First-principles data

gaseous InMe2(AsH3)⁻ (anion of: (arsine)dimethylindium) was studied in ωB97M-V//ωB97X-D3(BJ), where its multiplicity of the electronic ground state equals 1.